DFT results

formula	symmetry	case	method	remark	formation energy per atom [eV/atom]	experiment
TaTi2SiC4	#156	-	PET-OMat-S (machine-learned potential)	-	-0.1	-
SnV2Te4	#12	-	r2SCAN meta-GGA	doubtful: it includes the strain energy of another functional's geometry	-0.3	-
Zn2SiAs3	#8	-	r2SCAN meta-GGA	-	-0.2	-
WCu	#51	-	BLYP	-	0.3	-
triiron silicide (Fe3Si)	#225	moments aligned ferromagnetically	rev-vdW-DF2	doubtful: it includes the strain energy of another functional's geometry	-0.3	Fe3Si (Fm-3m): formation enthalpy -93.8 kJ/mol (298 K)
BiAlO3	R-3c	-	RPA@r2SCAN	-	-2.3	-
YInSe3	#160	-	rev-vdW-DF2	-	-1.2	-
Zn5SeTe4	#119	-	TM	doubtful: it includes the strain energy of another functional's geometry	-0.4	-
PtGeS	#29	-	DFT (PBEsol)	-	-0.7	-
InAl4Sb2As3	#119	-	r2SCAN meta-GGA	-	-0.4	-
Mg4Pd3Cu	#166	-	PET-OMat-S (machine-learned potential)	-	-0.6	-
Ca3MgW4O16	#5	-	DFT (PBEsol)	-	-2.6	-
β-lead dioxide	#136	-	MACE-MPA-0 (machine-learned potential)	-	-1.0	formation enthalpy -270.06 kJ/mol (298 K)
YAu2Sn2	#129	-	PET-OMat-S (machine-learned potential)	-	-0.5	-
GaSeF	#186	-	RPA@r2SCAN	doubtful: it includes the strain energy of another functional's geometry	-1.3	-
RuIr	#51	-	DFT-LDA	doubtful: it includes the strain energy of another functional's geometry	0.0	-
MgTi2B6	#191	-	r2SCAN meta-GGA	-	-0.8	-
Cd4HgSeTe4	#107	-	DFT-LDA	-	-0.2	-
Sr3Mg2P4	#12	-	vdW-DF-cx	doubtful: it includes the strain energy of another functional's geometry	-1.0	-
GeSn3	#59	-	DFT (PBEsol)	-	0.0	-
C16H4F6P2S2	P-1	-	rVV10	doubtful: the cell isn't fully relaxed	-0.4	-
LaAg2Zn	#15	-	BEEF-vdW	doubtful: it includes the strain energy of another functional's geometry	-0.2	-
WPt4Ag3	I4/mmm	-	DFT (PBEsol)	-	0.0	-
PbHg2SSe2	Cmc21	-	mBEEF	-	-0.3	-